monoclinic Cd1 Hg1 S3 Se1 Zn2 (Cm) by SOGGA11 → formation energy -0.48 eV/atom
ScNbO4 (C2/m) by LDA (remark: doubtful: it includes the strain energy of another functional's geometry) → formation energy -3.47 eV/atom